the gas-phase ligand exchange VCl4 + Al(C2H5)3 → V(C2H5)Cl3 + Al(C2H5)2Cl by ωB97X-D3(BJ) => transition-state entropy at 298 K and 1 bar (relative to the separated reactants, doublet path) -180.0 J/(mol K), zero-point contribution to the transition-state enthalpy (relative to the separated reactants, doublet path) 5.8 kJ/mol
additional Cl atom in a-Ru80P20, mean over cells, without zero-point energy by DFT-r2SCAN (remark: not checked against measurements; for H in metallic glasses such barriers are mostly above the measured ones; a learned potential made the glass) => activation energy of permeation (per atom, from Cl2 gas) 4.06 eV
ordered In0.25Al0.75As [No. 215], ruthenium substitutional on indium (Ru_In), an ordered alloy, with the pure elements as reservoirs by r²SCAN with HSE06 band edges (remark: not checked against measurements) => formation energy with Fermi level in mid gap 2.46 eV, most stable charge with Fermi level in mid gap 0.00 e
interstitial H at the interface between SiO2 and Si0.75Ge0.25(110) strained to the Si lattice, 9.5 Å into the Si0.75Ge0.25 from interface 2, bonded to 2 Si at charge +1, bonded to 1 Si at charge -1 by DFT-HSE06 (remark: one site in one model; this method missed its lab check) => effective correlation energy U (charge 0) -0.54 eV
amorphous In-Ga-Zn-O (In:Ga:Zn = 10:1:1), O atom (bonded to 4 In; 2.93 Å from the defect) at an O vacancy holding one H (charge +1; as H on metal; the missing O was bonded to 4 In; nearest metals In at 2.1 Å, In at 2.1 Å, In at 2.5 Å, In at 2.9 Å and Zn at 3.7 Å) by DFT-r2SCAN (remark: not checked against measurements; a learned potential made the glass; without the cell's charged background, about 0.2 eV higher per unit of positive charge; with the core hole its sign may differ) => initial-state O 1s binding-energy shift (relative to its element's mean in the defect-free film) -0.34 eV, initial-state O 1s binding-energy shift (relative to the same atom without the defect) 0.14 eV
monoclinic HfO2 [P21/c], In on Hf's site next to In on Hf's site, charge -1, spin 1/2, about C1 symmetry, nucleus: Hf with 7 O at 2.04 to 2.22 Å, 2.12 Å from the atom with the most spin by DFT-HSE06 (remark: this charge is never the stable one; the isotropic part lacks core polarization) => principal ¹⁷⁷Hf hyperfine value (smallest in size) -18.9 MHz, principal ¹⁷⁷Hf hyperfine value (middle in size) -19.8 MHz, principal ¹⁷⁷Hf hyperfine value (largest in size) -21.7 MHz
NV2 [No. 162], vacancy-mediated migration of tin, on V's site, paired with a vacancy of V by optB86b-vdW on r²SCAN geometries (remark: not checked against measurements; the host rearranges differently round the pair and the lone vacancy) => solute-vacancy binding energy (positive if they attract) 1.47 eV
otherwise H-saturated Si(110) surface, band of the symmetric Ge-H stretch of GeH3 bonded to Ge (one mode per cell) at the reacting site after the step Ge2H6(g) → Ge2H5* + H* (at two bonded surface atoms (bare Si and bare Si)), 1.3 nm² cell by DFT-PBEsol (remark: the product may have lower forms) => mean length of the stretching bonds 1.536 Å
ZrO2 in the tetragonal P42/nmc phase with 6.25% aluminum and 3.12% tungsten substitution on the cation sublattice, stress-free, one quasi-random Zr29Al2WO64 cell by DFT-r2SCAN (remark: the same calculation in r2SCAN+rVV10 missed its lab check; the tetragonal cell is distorted, and is tetragonal only on average) => energy relative to the polar Pca21 phase -12.7 meV per formula unit
bixbyite In2O3 [No. 206], silicon interstitial defect (Si_i), charge +4, no free-carrier scattering, 1e20 defects/cm³ by r²SCAN + T-matrix and Boltzmann transport (remark: this method missed its lab check on dopants that give free carriers; the defect's scattering is probably a little low) => mean phonon-defect scattering rate from the force-constant change alone (0.5 THz) 0.31 ns⁻¹, mean phonon-defect scattering rate from the force-constant change alone (1 THz) 6.4 ns⁻¹, mean phonon-defect scattering rate from the force-constant change alone (1.5 THz) 48 ns⁻¹, mean phonon-defect scattering rate from the force-constant change alone (2 THz) 110 ns⁻¹, mean phonon-defect scattering rate from the force-constant change alone (3 THz) 180 ns⁻¹, mean phonon-defect scattering rate from the force-constant change alone (4 THz) 160 ns⁻¹
Zn_Si near the a-SiO2/a-InGaZnO4 interface, 1.0 Å into the amorphous SiO2 from interface 1, at a site bonded to 4 O by TASK (remark: one site in one model; a metastable level in HSE06; includes a wider rearrangement of the stack; involves a charge at which the stack's own anions bond to each other; not converged with the cell's size; the same calculation in HSE06 missed its lab check) => transition level above valence band of amorphous InGaZnO4 (+1/0) 1.46 eV
β-Ga2O3 [C2/m], Be on Ga's site next to Ca on Ga's site, charge 0, at a 6-fold site of Ga and a 4-fold site of Ga, C1 symmetry, local vibrational mode: the highest of 2 by PBEsol at r²SCAN's lattice (remark: its lab check passed, but had no case like this) => harmonic wavenumber 918 cm-1
wurtzite AlN [No. 186], complex formed by a sulfur substitutional on nitrogen and a titanium substitutional on aluminum (S_N–Ti_Al), in its lowest form at each charge by DFT-HSE06 (remark: not checked against measurements) => change in formation energy at a hydrostatic volume change of -1.5% (charge 0) 344 meV, change in formation energy at a hydrostatic volume change of +1.5% (charge 0) -336 meV, change in formation energy at -2% biaxial strain in the (001) plane (charge 0) 780 meV, change in formation energy at +2% biaxial strain in the (001) plane (charge 0) -770 meV, change in formation energy at -1% strain under uniaxial stress along [100] in the most favourable orientation (charge 0) 135 meV, change in formation energy at +1% strain under uniaxial stress along [100] in the most favourable orientation (charge 0) -141 meV
substrate-free Hf0.5Zr0.5O2 film with a thickness of 6 cation layers, cut parallel to the (010) plane of the polar Pca21 crystal, polar axis c, Hf and Zr in alternate planes, with 3 H2O taken up on each face per 27 Å² cell by PBEsol on r²SCAN+rVV10 geometries (remark: not checked against measurements; some molecules are loosely bound and turn easily; sensitive to the arrangement of H) => magnitude of the difference between its faces' vacuum levels 0.06 eV
Rh(CH2CHCH2)(CO)2* → Rh(CO)2* + CH2CHCH2* on the (110) face of RhAl, Al/Rh-terminated, with 2.0 CH2CHCH2 nm⁻² preadsorbed, 1.01 nm² cell by RPBE//rev-vdW-DF2 (remark: the saddle has no imaginary mode on a rigid slab; the saddle is mainly another motion than the bond's breaking) => activation barrier from the adsorbed reactant 0.89 eV, energy of the transition state relative to the gas-phase reactant 0.18 eV, energy of the transition state less that on the clean surface, both relative to the gas 0.87 eV
rutile GeO2, technetium substitutional on germanium (Tc_Ge), net spin 3 μB at charge 0 and 2 μB at charge -1 by r²SCAN + one-dimensional multiphonon theory with HSE06 coupling (remark: one charge would lose its carrier to a band; depends on where the coupling is taken; such values missed their lab check badly, and real capture can be far faster) => direct multiphonon capture cross-section at 300 K (electron capture at charge 0) 4.1e-23 cm²
neutral aqueous hydrolysis of GeH2(OH)–SGeH3 (a cluster mimicking GeS2) at the Ge–S bond, 3 further explicit waters, in pure water, associative path by r²SCAN-D4/SMD//B3LYP-D4 (remark: this method missed its lab check; the change with temperature is unreliable; rough, as its top isn't a saddle) => log10 of the Eyring rate per bond in s⁻¹ (80 °C, in pure water) 0.0, log10 of the Eyring rate per bond in s⁻¹ (160 °C, in pure water) 0.7
CH3CHOH* on Rh(111) with C5H5 preadsorbed at 1.9 nm⁻², 1.57 nm² cell by rev-vdW-DF2 => shortest bond from adsorbate C to surface Rh 2.08 Å, shortest bond from adsorbate O to surface Rh 2.35 Å, longest C-H bond length within the adsorbate 1.11 Å, C-C bond length within the adsorbate 1.51 Å, C-O bond length within the adsorbate 1.46 Å, O-H bond length within the adsorbate 0.99 Å
amorphous Ga-Zn mixed oxide with a molar Ga-to-Zn ratio of 5:1, Ga atom (with a share of the trapped electrons; neighbours O at 1.88, 1.91 and 1.96 Å; nearest metal Zn at 2.36 Å; 3.47 Å from the defect) at interstitial H (charge -1; as a hydroxyl; nearest metals Zn at 2.2 Å, Ga at 2.6 Å, Ga at 2.7 Å, Ga at 2.8 Å and Ga at 2.9 Å) by HSE06 on r²SCAN geometries (remark: such values missed their lab check; a learned potential made the glass; metals trap two of the electrons; includes a lasting rearrangement of the glass) => quadrupole coupling C_Q of ⁷¹Ga -31.1 MHz, field-gradient asymmetry η 0.26
2H-Se2W, complex formed by an oxygen substitutional on selenium and a tantalum substitutional on tungsten (O_Se–Ta_W), 2H polytype, at the measured lattice, charge -1 by DFT-r2SCAN => Bader charge of Se (mean over 2 atoms 4.2 Å from the defect's centre) -0.56 e, Bader charge of W (mean over 2 atoms 4.2 Å from the defect's centre) 1.07 e
reaction AlCl3* + CuCl* → AlCl4* + Cu* on Al/Cu-terminated θ-CuAl2(101) by rev-vdW-DF2 (remark: this method puts whole depositions too far uphill) => reaction energy (each species adsorbed separately) 0.39 eV
diffusion of the pair of substitutional Mn and a vacancy on Ni sites in bulk CsCl-type NiAl by RPBE (remark: not checked against measurements) => migration barrier 2.40 eV
amorphous In-Ga oxide (In:Ga = 1:5), Ga atom (bonded to 4 O at 1.80 to 1.90 Å), defect-free, quenched sample 8 by DFT-r2SCAN (remark: such values missed their lab check; a learned potential made the glass) => quadrupole coupling C_Q of ⁷¹Ga 18.6 MHz, field-gradient asymmetry η 0.37
the reaction NiCl2(g) → NiCl2(s) by RPBE//rev-vdW-DF2 (remark: this method missed its lab check, putting depositions too far uphill) => electronic reaction energy -0.91 eV, reaction free energy with each gas at 1 bar (200 °C) 0.09 eV, reaction free energy with each gas at 1 bar (300 °C) 0.29 eV, reaction free energy with each gas at 1 bar (400 °C) 0.48 eV
substrate-free ZrO2 film with a thickness of 6 cation layers, cut parallel to the (100) plane of the polar Pca21 crystal, polar axis c, 1×2 cell, bare, doped with 1 Ba for Zr and 1 O vacancy per 51 Å² cell, dopants in the second cation layer by r²SCAN+rVV10 (remark: this method missed its lab check; includes a lasting rearrangement of the host) => segregation energy from the film's middle (negative if favorable) -0.614 eV per Ba
CuBr(110) facet, reaction Cu(py)* + Br* → Cu vacancy + CuBr(py)(g) (py = pyridine) at a top Cu atom (originally bonded to 3 Br), 1.78 nm² cell by HSE06-D3(BJ)//r²SCAN+rVV10 (remark: not checked against measurements; the whole slab distorted, so it may not be the real surface) => desorption energy of the etch product 2.38 eV
amorphous In-Zn mixed oxide with a molar In-to-Zn ratio of 5:1, O atom (bonded to 4 In at 2.16 to 2.29 Å), defect-free, quenched sample 6 by HSE06 on r²SCAN geometries (remark: such values missed their lab check; a learned potential made the glass; the sign means little, as η is near 1) => quadrupole coupling C_Q of ¹⁷O 3.40 MHz
amorphous In-Ga-Zn-O (In:Ga:Zn = 2:3:1), O atom (bonded to 1 In and 2 Ga at 1.83 to 2.12 Å), defect-free, quenched sample 7 by HSE06 on r²SCAN geometries (remark: such values missed their lab check; a learned potential made the glass) => quadrupole coupling C_Q of ¹⁷O 5.61 MHz
amorphous In-Zn mixed oxide with a molar In-to-Zn ratio of 1:2, O atom (neighbours Zn at 1.84 Å (which has 3 O), Zn at 1.89 Å (4 O), In at 2.02 Å (5 O); 3.56 Å from the defect) at an O vacancy (charge 0; the missing O was bonded to 1 In and 3 Zn; nearest metals Zn at 1.7 Å, In at 2.4 Å, Zn at 2.4 Å, Zn at 2.7 Å and Zn at 3.0 Å), 1 eV broadening, energy scale calibrated to ZnO's measured peak by r²SCAN with half a core hole (remark: such values missed their lab check; a learned potential made the glass) => onset of the O K-edge absorption (where the cross-section reaches 0.25 Mb) 531.34 eV, centroid of the O K-edge absorption (over 528 to 548 eV) 538.80 eV, peak energy of the O K-edge absorption (1st of 2 peaks) 532.7 eV, peak energy of the O K-edge absorption (2nd of 2 peaks) 537.3 eV
a-Al2O3 on a-InGaZn4O7, added O atom (bonded to 2 Al at 1.80 to 1.86 Å and 1 Ga at 2.02 Å; 0.6 Å into the amorphous Al2O3 from the interface) at interstitial O (charge -2; 0.6 Å into the amorphous Al2O3 from the interface) in a stack by DFT-HSE06 (remark: one small model of the interface; includes a wider rearrangement of the stack) => intrinsic-atomic-orbital (IAO) charge of O (ground state) -0.89 e
amorphous In-Ga-Zn oxide (In:Ga:Zn = 4:1:1), Ga atom (neighbours O at 1.84, 1.90, 2.01, 2.03 and 2.03 Å; nearest metal Zn at 2.81 Å), defect-free, quenched sample 6 by LAK ΔSCF on r²SCAN geometries (remark: not checked against measurements; a learned potential made the glass) => core-level Ga 2p binding-energy shift (relative to its element's mean in the defect-free film) 0.10 eV
alpha-Al2O3 [R-3c], interstitial Mo, net spin 1 μB at charge +5 and 2 μB at charge +4 by DD-r²SCAN (remark: the same atoms are lower as another defect; an unsure charge correction) => mass-weighted displacement ΔQ between the charge states (+5/+4) 1.02 amu^½ Å, largest displacement of an atom between the charge states (+5/+4) 0.09 Å